Relaxed structures from a DFT study of randomly placed interstitial F atoms in CuAl2 (I4/mcm); 2.9 per 100 lattice sites

They can include metastable forms, forms that only their symmetry keeps from distorting, and reference structures, such as a clean host or a free molecule. Many lattices were held, and may come from another functional. Learned potentials proposed many of the starting structures, and made any amorphous part.

A periodic cell (140 Al, 70 Cu and 6 F atoms), relaxed in PBEsol with the lattice free:
216
Lattice="-12.0463 -5.9998 4.8585 -6.0595 12.0588 -4.875 -3.0242 -9.0739 -12.267" pbc="T T T"
Cu -9.077 2.974 -15.881
Al -8.131 -0.969 -14.698
Al -10.043 0.938 -14.678
Cu -9.101 -3.027 -13.491
Cu -12.088 -0.016 -13.484
Cu -9.077 2.973 -13.427
Al -14.107 -5.057 -12.388
Al -8.106 -5.072 -12.301
Al -17.108 -4.019 -12.337
Al -11.117 -3.981 -12.287
Al -13.036 -2.067 -12.284
Al -7.066 -2.031 -12.299
Al -16.04 -1.005 -12.264
Al -10.037 -0.978 -12.261
Al -14.11 0.942 -12.256
Al -4.278 -7.319 -12.2
Al -5.137 -3.964 -12.223
Al -19.006 -2.128 -12.165
Al -8.111 0.945 -12.209
Al -11.133 2.038 -12.232
Al -10.049 5.039 -12.205
Cu -9.036 -9.058 -11.081
Cu -18.119 -6.021 -11.07
Cu -12.053 -6.015 -11.11
Cu -15.065 -3.021 -11.07
Cu -6.034 -6.059 -11.003
Cu -9.077 -3.011 -11.038
Cu -12.081 -0.017 -11.046
Cu -6.082 -0.004 -10.981
Cu -9.076 3.003 -10.999
Al -10.004 -11.094 -9.905
Al -13.017 -10.063 -9.921
Al -11.056 -8.093 -9.92
Al -13.787 -7.308 -9.907
Al -13.009 -3.964 -9.851
Al -7.003 -10.031 -9.831
Al -17.187 -8.036 -9.847
Al -8.1 -7.041 -9.809
F -15.066 -6.032 -9.837
Al -10.052 -5.088 -9.84
Al -16.346 -4.772 -9.833
Al -7.329 -4.312 -9.794
Al -19.102 -3.961 -9.811
Al -11.114 -2.057 -9.822
Al -17.146 -2.021 -9.812
Al -20.162 -0.978 -9.75
Al -14.137 -0.959 -9.835
Al -8.133 -0.957 -9.78
Al -16.073 0.968 -9.755
Al -10.031 0.956 -9.822
Al -13.049 2.044 -9.831
Al -7.015 2.051 -9.779
Al -11.126 3.954 -9.772
Al -8.111 5.05 -9.783
Al -5.081 -8.113 -9.71
Al -3.973 -5.127 -9.693
F -6.064 -3.039 -9.741
Al -4.792 -1.773 -9.73
Cu -12.027 -12.076 -8.626
Cu -9.037 -9.051 -8.615
Cu -15.085 -9.036 -8.616
Cu -18.128 -6.007 -8.594
Cu -12.052 -6.02 -8.609
Cu -15.077 -3.009 -8.611
Cu -9.071 -3.018 -8.571
Cu -18.114 -0.019 -8.552
Cu -12.077 0.005 -8.623
Cu -15.075 3.018 -8.588
Cu -9.066 3.003 -8.574
Cu -6.071 6.03 -8.567
Cu -6.042 -6.051 -8.527
Cu -6.075 -0.005 -8.528
F -15.085 -12.094 -7.83
Al -10.784 -10.309 -7.386
F -12.068 -9.024 -7.371
Al -7 -8.098 -7.356
Al -16.127 -7.013 -7.351
Al -9.985 -6.969 -7.379
Al -11.107 -3.984 -7.374
Al -19.066 -2.066 -7.351
Al -13.028 -2.057 -7.42
Al -16.052 -0.963 -7.384
Al -10.015 -0.968 -7.394
Al -14.133 0.954 -7.409
Al -17.157 2.069 -7.368
Al -11.115 2.06 -7.391
Al -13.032 3.977 -7.362
Al -10.025 5.066 -7.356
Al -13.863 -10.856 -7.344
Al -13.365 -7.741 -7.322
Al -8.08 -5.065 -7.283
Al -2.075 -5.101 -7.287
Al -14.114 -5.02 -7.308
Al -17.137 -3.979 -7.327
Al -7.032 -2.034 -7.255
Al -8.106 0.961 -7.336
Al -5.097 2.016 -7.341
Al -7.043 3.956 -7.345
Al -8.111 6.991 -7.316
Al -7.029 9.991 -7.304
Al -5.073 -4.007 -7.212
Al -4.006 -0.979 -7.247
Cu -15.084 -3.006 -6.167
Cu -12.047 0 -6.211
Cu -15.091 3.03 -6.179
Cu -12.064 -12.072 -6.133
Cu -15.092 -9.09 -6.093
Cu -9.045 -9.031 -6.144
Cu -6.033 -6.063 -6.089
Cu -12.036 -6.017 -6.125
Cu -9.071 -3.008 -6.136
Cu -3.012 -3.033 -6.054
Cu -18.122 0.01 -6.14
Cu -6.055 0.011 -6.089
Cu -9.067 3.018 -6.145
Cu -12.07 6.03 -6.143
Cu -6.072 6.04 -6.11
Cu -9.079 9.045 -6.095
Al -17.132 -2.027 -4.978
Al -11.108 -2.044 -4.957
Al -14.103 -0.959 -5.048
Al -16.073 0.995 -5.024
Al -10.01 0.973 -4.958
Al -13.039 2.059 -5.032
Al -8.087 -6.992 -4.913
Al -10.005 -5.066 -4.919
Al -3.967 -5.093 -4.861
Al -16.033 -5.037 -4.912
Al -13.025 -3.968 -4.923
Al -6.996 -3.98 -4.905
Al -2.071 -0.993 -4.863
Al -8.102 -0.942 -4.89
Al -4.015 0.951 -4.89
Al -19.067 2.066 -4.897
Al -7.005 2.066 -4.903
Al -17.139 3.986 -4.941
Al -11.113 3.984 -4.926
Al -14.111 5.061 -4.948
Al -8.113 5.081 -4.914
Al -10.026 6.999 -4.897
Al -7.02 8.088 -4.887
Al -13.047 -10.026 -4.774
Al -11.075 -8.062 -4.845
Al -14.082 -6.992 -4.833
Al -5.08 -2.057 -4.849
Al -5.094 3.99 -4.837
Cu -12.063 0.018 -3.784
Cu -12.051 -6.018 -3.688
Cu -6.029 -6.031 -3.679
Cu -15.082 -2.997 -3.729
Cu -9.04 -3.015 -3.724
Cu -6.037 0.004 -3.669
Cu -15.1 3.036 -3.746
Cu -9.054 3.03 -3.724
Cu -3.068 2.999 -3.662
Cu -12.068 6.05 -3.718
Cu -6.087 6.048 -3.663
Cu -9.065 9.05 -3.657
Cu -15.09 -9.046 -3.615
Cu -3.019 -3.027 -3.642
Al -13.002 -2.062 -2.572
Al -9.996 -0.94 -2.591
Al -10 -6.98 -2.487
Al -14.119 -5.054 -2.537
Al -8.073 -5.062 -2.49
Al -11.097 -3.964 -2.526
Al -6.993 -2.045 -2.48
Al -16.365 -1.248 -2.478
F -15.094 0.019 -2.531
Al -8.072 0.989 -2.48
Al -13.823 1.284 -2.544
Al -17.171 2.094 -2.493
Al -11.08 2.088 -2.523
Al -13.022 4.026 -2.499
Al -7.009 3.988 -2.478
Al -16.025 5.022 -2.485
Al -10.01 5.094 -2.51
Al -14.056 6.994 -2.475
Al -11.116 8.116 -2.467
Al -13.014 -8.073 -2.437
Al -5.069 -3.97 -2.449
Al -3.973 -0.956 -2.446
Al -2.067 0.932 -2.434
Al -5.092 2.05 -2.443
Al -4.06 5.094 -2.44
Al -8.114 7.012 -2.438
Cu -12.049 -6.019 -1.26
Cu -15.067 -2.985 -1.265
Cu -9.034 -3.008 -1.3
Cu -12.07 -0.005 -1.328
Cu -6.028 0.002 -1.251
Cu -15.111 3.038 -1.278
Cu -9.036 3.051 -1.294
Cu -12.049 6.065 -1.266
Cu -3.064 3.003 -1.209
Al -9.945 -5.109 -0.152
Al -13.296 -4.238 -0.067
Al -6.967 -3.967 -0.076
Al -10.837 -1.782 -0.124
Al -14.17 -0.894 -0.059
Al -8.061 -0.93 -0.055
Al -10.003 1.015 -0.135
Al -13.07 2.056 -0.077
Al -6.987 2.076 -0.055
Al -5.056 -2.04 -0.015
Al -2.064 -0.988 0.007
Al -16.095 1.035 0.024
Al -4.007 0.959 -0.002
Al -17.126 3.997 -0.008
F -12.058 -3.012 0.423
Cu -8.992 -3.021 1.149
Cu -12.073 0.045 1.143
Cu -12.043 -6.057 1.19
Al -10.642 -4.4 2.413
Al -13.424 -1.629 2.417
Cu -12.037 -6.047 3.654

A periodic cell (140 Al, 70 Cu and 6 F atoms), relaxed in PBEsol with the lattice free:
216
Lattice="-2.9707 -3.0638 -12.3184 -2.9986 -15.0561 2.4064 -14.974 3.0232 2.5029" pbc="T T T"
Cu -5.967 -6.053 -11.079
Cu -8.969 -3.063 -11.107
Cu -2.989 -3.081 -11.062
Al -9.862 -11.165 -9.864
Al -6.927 -10.065 -9.851
F -11.929 -9.069 -9.85
Al -5.016 -8.115 -9.853
Al -10.674 -7.795 -9.866
Al -9.907 -5.073 -9.876
Al -12.937 -4.031 -9.858
Al -6.924 -4.045 -9.861
Al -6.959 -16.104 -9.815
Al -7.964 -13.094 -9.83
Al -7.977 -7.024 -9.849
Al -3.94 -5.102 -9.846
Al -11.034 -2.114 -9.848
Al -4.995 -2.101 -9.818
Al -14.021 -0.99 -9.837
Cu -8.97 -15.097 -8.645
Cu -11.922 -12.08 -8.627
Cu -5.956 -12.082 -8.614
Cu -14.935 -9.059 -8.6
Cu -8.955 -9.094 -8.612
Cu -17.935 -6.064 -8.58
Cu -11.972 -6.072 -8.628
Cu -5.976 -6.056 -8.63
Cu -8.964 -3.063 -8.62
Cu -2.984 -3.054 -8.619
Cu -14.983 -3.037 -8.622
Al -10.989 -4.037 -7.468
Al -10.718 -16.361 -7.432
F -11.982 -15.09 -7.44
Al -6.939 -14.128 -7.402
Al -13.239 -13.805 -7.357
Al -9.89 -13.024 -7.387
Al -7.988 -11.105 -7.4
Al -5.018 -10.03 -7.426
Al -6.934 -8.1 -7.409
Al -15.897 -7.018 -7.381
Al -3.937 -7.015 -7.443
Al -13.988 -5.068 -7.444
Al -8.024 -5.095 -7.395
Al -17 -4.005 -7.382
Al -5.042 -3.981 -7.413
Al -12.96 -2.063 -7.447
Al -15.931 -0.998 -7.367
Al -18.943 -14.111 -7.336
Al -15.974 -13.062 -7.322
Al -19.964 -11.112 -7.284
Al -13.951 -11.044 -7.284
Al -16.971 -10.055 -7.327
Al -10.966 -10.071 -7.308
Al -18.882 -8.124 -7.339
Al -12.936 -8.079 -7.3
Al -9.935 -7.045 -7.347
Al -6.957 -2.061 -7.319
Al -9.985 -1.057 -7.347
Cu -14.982 -15.104 -6.168
Cu -8.98 -15.083 -6.166
Cu -5.975 -12.077 -6.189
Cu -8.946 -9.072 -6.163
Cu -17.951 -6.058 -6.157
Cu -11.952 -6.041 -6.158
Cu -5.989 -6.043 -6.202
Cu -14.97 -3.022 -6.171
Cu -2.995 -3.016 -6.179
Cu -17.948 -12.08 -6.106
Cu -11.929 -12.099 -6.115
Cu -14.972 -9.051 -6.124
Cu -8.977 -3.074 -6.139
Cu -11.996 -0.034 -6.101
Al -6.947 -16.054 -4.977
Al -5.034 -14.132 -4.989
Al -8.008 -13.05 -4.962
Al -3.94 -11.099 -4.99
Al -6.914 -10.017 -4.969
Al -4.998 -8.07 -5.032
Al -7.996 -7.022 -4.956
Al -3.968 -5.051 -5.034
Al -17.009 -14.137 -4.909
Al -11.005 -14.13 -4.852
Al -13.998 -13.062 -4.866
Al -19.999 -13.045 -4.913
Al -15.906 -11.116 -4.896
Al -9.908 -11.119 -4.912
Al -18.904 -10.025 -4.886
Al -12.909 -10.023 -4.896
Al -16.997 -8.092 -4.921
Al -10.994 -8.088 -4.929
Al -14.027 -7.028 -4.907
Al -15.945 -5.087 -4.947
Al -9.9 -5.112 -4.909
Al -13.238 -4.304 -4.93
Al -6.938 -4.003 -4.939
F -11.981 -3.033 -4.92
Al -5.016 -2.064 -4.921
Al -16.992 -2.05 -4.912
Al -10.716 -1.776 -4.866
Al -14.044 -0.958 -4.898
Al -7.983 -0.985 -4.898
Al -15.941 0.954 -4.89
Cu -5.995 -12.077 -3.763
Cu -2.961 -9.041 -3.777
Cu -8.952 -15.079 -3.71
Cu -17.962 -12.075 -3.684
Cu -11.959 -12.063 -3.683
Cu -14.968 -9.056 -3.698
Cu -8.963 -9.064 -3.744
Cu -17.953 -6.053 -3.727
Cu -11.957 -6.039 -3.697
Cu -5.972 -6.028 -3.748
Cu -14.955 -3.011 -3.688
Cu -8.962 -3.041 -3.669
Cu -2.998 -3.024 -3.719
Cu -11.994 -0.011 -3.634
Al -3.966 -13.05 -2.604
Al -5.005 -10.066 -2.569
Al -5.031 -16.05 -2.529
Al -12.926 -14.095 -2.462
Al -6.939 -14.107 -2.501
Al -15.939 -13.045 -2.462
Al -9.918 -13.026 -2.472
Al -14.026 -11.108 -2.497
Al -8.003 -11.101 -2.52
Al -17.013 -10.02 -2.49
Al -11.011 -10.009 -2.508
Al -12.928 -8.077 -2.49
Al -6.938 -8.111 -2.539
Al -4.234 -7.318 -2.513
Al -15.901 -6.983 -2.495
Al -9.917 -6.994 -2.521
F -2.987 -6.034 -2.483
Al -7.992 -5.058 -2.482
Al -1.737 -4.757 -2.47
Al -16.983 -4 -2.549
Al -5.049 -3.961 -2.487
Al -6.948 -2.05 -2.459
Al -0.961 -2.018 -2.459
Al -15.947 -0.99 -2.489
Al -3.964 -0.994 -2.465
Al -13.997 -5.044 -2.413
Al -10.999 -3.986 -2.402
Al -9.952 -0.981 -2.38
Al -14.023 0.958 -2.413
Al -12.956 -2.033 -2.349
Cu -8.976 -15.069 -1.275
Cu -17.97 -12.077 -1.257
Cu -11.981 -12.069 -1.271
Cu -5.979 -12.069 -1.302
Cu -8.954 -9.054 -1.321
Cu -14.968 -9.045 -1.282
Cu -2.952 -9.04 -1.268
Cu -11.975 -6.027 -1.259
Cu -5.962 -6.022 -1.268
Cu -14.985 -3.026 -1.205
Cu -8.965 -3.005 -1.222
Cu -3.011 -3.011 -1.228
Cu -11.98 0.014 -1.182
Cu -5.99 -0.021 -1.25
Al -11.035 -14.113 -0.06
Al -5.063 -14.129 -0.055
Al -8.025 -13.017 -0.067
Al -15.954 -11.066 -0.067
Al -9.941 -11.079 -0.115
Al -12.953 -10.017 -0.112
Al -6.944 -9.977 -0.074
Al -16.964 -8.037 -0.097
Al -10.967 -8.039 -0.146
Al -13.987 -7.019 -0.066
Al -7.992 -7.001 -0.133
Al -9.948 -5.044 -0.068
Al -6.944 -3.997 -0.057
Al -14.041 -13.013 -0.036
F -2.988 -12.057 -0.048
Al -4.241 -10.775 -0.044
Al -4.997 -8.026 0.026
Al -15.887 -5.094 0.001
Al -12.946 -3.985 0.021
Al -0.978 -3.995 0.046
Al -11.023 -2.041 0.032
Al -5.035 -2.042 -0.008
Al -8.03 -0.963 -0.004
Al -2.057 -0.964 0.001
Al -9.956 0.975 0.028
Al -12.955 2.011 0.048
Al -2.012 -7.018 0.072
Al -3.97 -5.034 0.069
Al -13.998 -0.948 0.053
Cu -17.988 -12.052 1.2
Cu -12.013 -12.056 1.161
Cu -5.976 -12.065 1.176
Cu -2.966 -9.055 1.249
Cu -14.969 -9.041 1.194
Cu -8.953 -9.002 1.154
Cu -11.963 -6.009 1.207
Cu -5.993 -6.038 1.224
Cu -8.99 -3.004 1.219
Cu -14.977 -3.02 1.273
Cu -11.987 0.013 1.266
Al -9.967 -13.07 2.336
Al -7.947 -11.048 2.347
Al -6.968 -14.075 2.367
Al -14.019 -11.124 2.436
Al -10.679 -10.343 2.377
F -11.967 -9.048 2.444
Al -10.215 -7.27 2.442
Al -16.707 -10.31 2.456
Al -13.251 -7.756 2.462
Al -15.931 -6.94 2.478
Al -14 -5.001 2.483
Al -11.051 -3.938 2.456
Al -12.96 -2.022 2.485
Al -14.043 0.974 2.496
Cu -12.001 -12.052 3.659
Cu -17.995 -12.043 3.7
Cu -14.979 -9.025 3.722

A periodic cell (140 Al, 70 Cu and 6 F atoms), relaxed in PBEsol with the lattice free:
216
Lattice="12.0735 -6.0295 0.0028 -2.9829 -8.9793 12.279 -2.9904 -8.9825 -12.2838" pbc="T T T"
Cu -2.98 -9.001 -11.092
Al 7.063 -14.022 -9.91
Al 4.043 -12.987 -9.933
Al 2.062 -11.017 -9.938
Al -0.925 -9.947 -9.884
Cu 0.051 -11.981 -8.653
Cu 3.09 -15 -8.611
Cu 6.055 -12.004 -8.64
Cu -2.962 -8.976 -8.65
Cu 3.023 -8.996 -8.623
Al -1.972 -11.005 -7.471
Al 7.064 -16.006 -7.424
Al 5.108 -14.098 -7.375
Al -0.945 -14.032 -7.424
Al 1.771 -13.27 -7.376
Al 7.805 -13.287 -7.389
F 3.043 -12.008 -7.373
F 9.065 -12.013 -7.385
Al 4.305 -10.74 -7.387
Al 0.978 -9.933 -7.391
Al 7.015 -9.919 -7.381
Al -0.914 -8.05 -7.386
Cu -2.95 -8.99 -6.158
Cu 6.075 -18.003 -6.12
Cu 3.072 -14.983 -6.095
Cu 0.041 -11.961 -6.144
Cu 6.053 -12.008 -6.14
Cu 3.026 -8.993 -6.143
Cu 0.028 -6 -6.148
Al 7.343 -19.765 -4.888
Al 2.085 -17.019 -4.873
Al 7.822 -16.733 -4.897
Al -0.899 -15.969 -4.886
Al 5.082 -15.934 -4.851
Al 7.038 -14.011 -4.876
Al -1.671 -13.251 -4.898
F -2.962 -11.98 -4.897
Al 8.085 -11.041 -4.853
Al 5.062 -9.982 -4.873
Al -0.903 -9.921 -4.903
Al 7.001 -8.061 -4.928
Al 1.009 -8.019 -4.923
Al -1.989 -6.976 -4.853
Al 3.992 -6.961 -4.93
Al -0.951 -3.95 -4.895
Al 1.064 -14.014 -4.832
Al 4.025 -12.971 -4.811
Al 2.041 -11.004 -4.828
Cu 6.045 -12.011 -3.672
Cu -2.964 -9.008 -3.664
Cu 3.033 -8.983 -3.687
Cu 9.066 -8.992 -3.709
Cu 0.054 -5.991 -3.7
Cu 6.07 -18.007 -3.627
Cu -2.97 -14.993 -3.642
Cu 3.06 -15.004 -3.618
Cu 0.024 -11.967 -3.629
Al 8.097 -12.995 -2.515
Al 3.995 -11.055 -2.467
Al 10.07 -11.04 -2.543
Al 7.01 -9.954 -2.527
Al 5.084 -8.052 -2.494
Al 11.127 -8.07 -2.48
Al -0.938 -8.025 -2.489
Al 2.064 -6.955 -2.467
Al 8.107 -6.953 -2.504
Al 3.992 -5.053 -2.491
Al 0.987 -3.957 -2.477
Al 2.101 -18.935 -2.45
Al -1.993 -17.02 -2.437
Al 4.037 -17.035 -2.408
Al -4.982 -15.953 -2.358
Al 7.054 -15.974 -2.376
Al 0.995 -15.927 -2.431
Al 5.113 -14.073 -2.416
Al -0.93 -14.01 -2.368
Al 2.077 -12.946 -2.405
Al 0.974 -9.934 -2.435
Al 5.099 -20.013 -2.348
Al -3.979 -12.973 -2.311
Al -1.992 -11.011 -2.334
Cu 3.022 -9.005 -1.255
Cu 9.101 -9.006 -1.278
Cu 0.027 -5.98 -1.253
Cu 6.043 -5.998 -1.29
Cu 3.029 -3.013 -1.268
Cu 3.053 -20.98 -1.235
Cu 0.057 -17.977 -1.233
Cu 6.066 -17.984 -1.173
Cu -2.949 -14.992 -1.182
Cu 3.046 -14.993 -1.189
Cu 9.078 -15.003 -1.2
Cu 0.055 -11.982 -1.173
Cu 6.046 -12.038 -1.244
Al 7.786 -10.741 -0.075
Al 5.022 -9.986 -0.081
Al 7.036 -8.001 -0.12
Al 4.008 -6.97 -0.081
Al 5.075 -3.977 -0.056
Al 5.129 -21.951 -0.021
Al 1.015 -20.018 -0.028
Al 7.052 -20.048 0.039
Al -1.994 -18.93 -0.046
Al 4.003 -18.917 0
Al -3.897 -17.042 0.002
Al 2.089 -17.02 0.01
Al 8.131 -17.047 0.037
Al 5.084 -15.952 0.031
Al -0.903 -15.93 0.003
Al 7.008 -14.072 0.019
Al 1.017 -14.017 0.04
Al 4.015 -12.967 0.01
Al -2.005 -12.929 0.042
F 9.066 -11.996 0.005
Al 2.082 -11.038 0.019
Al 1.03 -8.038 -0.007
Al -1.729 -7.222 0.007
Al 10.036 -6.981 -0.025
Al 8.097 -5.075 -0.048
Al 2.079 -5.049 -0.036
Al -0.925 -3.92 -0.03
Al 1 -2.045 -0.033
Al -0.912 -9.961 0.053
Cu 3.072 -20.983 1.177
Cu 0.047 -17.96 1.201
Cu 6.072 -17.979 1.238
Cu -2.937 -14.98 1.235
Cu 3.05 -14.995 1.249
Cu 6.039 -12.02 1.229
Cu 3.033 -9.012 1.22
Cu 9.083 -8.997 1.197
Cu 0.037 -5.972 1.21
Cu 6.062 -6.021 1.167
Cu 3.021 -3.004 1.168
Cu 9.076 -15.015 1.256
Cu 0.042 -11.988 1.265
Al 5.09 -20.014 2.361
Al 2.082 -18.956 2.38
Al -1.988 -17.016 2.447
Al -4.985 -15.943 2.356
Al -3.946 -12.937 2.406
F 6.048 -9.007 2.443
Al 11.116 -8.063 2.429
Al 4.782 -7.742 2.442
Al 2.055 -6.939 2.436
Al 8.133 -6.929 2.417
Al 4.017 -5 2.367
Al 0.987 -3.942 2.419
Al 4.016 -17.035 2.46
Al 1.006 -15.936 2.461
Al 7.031 -15.948 2.468
Al -0.912 -14.021 2.476
Al 5.09 -14.038 2.468
Al 2.071 -12.961 2.477
Al 8.091 -13.018 2.532
Al 3.977 -11.068 2.463
Al -2.009 -11.027 2.47
Al 10.096 -11.045 2.494
Al 7.319 -10.267 2.476
Al 0.995 -9.943 2.475
Al -0.931 -8.043 2.494
Cu 6.071 -17.987 3.666
Cu -2.962 -14.982 3.668
Cu 3.055 -14.987 3.684
Cu 0.039 -11.978 3.701
Cu 6.015 -12.002 3.71
Cu -2.979 -9.005 3.696
Cu 3.037 -9.009 3.704
Cu 9.058 -8.979 3.673
Cu 0.051 -6.009 3.665
Al -2.005 -6.958 4.843
Al -0.979 -3.97 4.819
Al 7.36 -19.74 4.901
Al 2.095 -16.991 4.901
Al 8.135 -17.019 4.916
Al -0.923 -15.942 4.9
Al 5.108 -15.943 4.9
Al 1.008 -14.028 4.914
Al 7.031 -14.048 4.885
Al -1.982 -12.919 4.91
Al 3.998 -12.948 4.925
Al 2.073 -11.03 4.928
Al 8.06 -11.009 4.918
Al -0.922 -9.937 4.922
Al 1.005 -8.033 4.923
Al 5.055 -9.98 5.011
Al 7.045 -8.03 5.007
Al 4.004 -7 4.975
Cu 6.065 -17.99 6.128
Cu 3.057 -14.99 6.126
Cu 0.04 -11.984 6.141
Cu -2.963 -8.985 6.143
Cu 0.019 -6.011 6.14
Cu 6.041 -12.007 6.169
Cu 3.025 -9.004 6.175
Al 2.081 -12.952 7.349
Al 7.036 -15.988 7.355
Al 5.073 -14.064 7.365
Al -0.907 -14.028 7.35
Al 7.793 -13.291 7.381
F 9.06 -12.031 7.402
Al -2 -11.021 7.37
Al 4.007 -11.039 7.41
Al 1.003 -9.961 7.38
Al 6.984 -9.931 7.406
Al -0.905 -8.069 7.379
Cu 3.052 -14.995 8.562
Cu 0.043 -11.996 8.58
Cu 6.059 -11.994 8.622
Cu -2.968 -8.989 8.609
Cu 3.041 -8.996 8.622
Al 4.013 -12.949 9.8
Al 2.085 -11.035 9.814
Al -0.925 -9.949 9.807
Al 7.055 -14.04 9.882
Cu -2.971 -9.001 11.048
